formula  symmetry  functional  calculated band gap [eV]
CdCu₂AuSc₄  R3̄m, no. 166  DFT (r2SCAN)  0.00